We ran MACE-MPA-0 (machine-learned potential) on BaSrMn2O6 (P-6m2, hexagonal) (remark: not the ground state; doubtful: the cell and its end members may not have kept one structure) and found that its energy relative to the composition-weighted average of BaMnO3 and SrMnO3 in their P63/mmc forms is 12.72 meV atom⁻¹.